First-principles data

r2SCAN ΔSCF on r2SCAN+rVV10 geometries gives a surface Ni atom (bonded to 6 Al and 4 Ni, and to I of the adsorbate; level with the adsorbate-free surface's top heavy atom) beside intact adsorbed SiI4 on pristine NiAl (110) facet (coverage 1.08 per nm²) (remark: its lab check passed, but had no case like this; at best metastable, as a reacted form is lower) a Ni 2p3/2 core-electron binding energy (CEBE) from EF on a scale anchored to one measured line of 852.62 eV, an EB(Ni 2p3/2) − EB(substrate Ni 2p3/2) of -0.25 eV, a ΔBE_initial(Ni 2p3/2) vs. substrate peak of -0.15 eV and a final-state component of the Ni 2p3/2 CLS (referenced to the substrate line) of -0.10 eV.
PBEsol ΔSCF on r2SCAN+rVV10 geometries gives a surface Ni atom (bonded to 4 Si, and to Cl of the adsorbate; 0.2 Å above the adsorbate-free surface's top heavy atom) beside reacted SiMe2Cl2 (split into C2H6ClSi (on Ni and Si) and Cl (on Si)) on pristine (010) facet of Pnma NiSi (smallest lattice constant b) (coverage 0.89 per nm²) (remark: its lab check passed, but had no case like this; the thin slab distorts; the surface is metastable, as it has a lower form; its calibration, in a metal, may not carry over; other products may be lower) a Ni 2p3/2 core-electron binding energy (CEBE) from EF on a scale anchored to one measured line of 852.79 eV.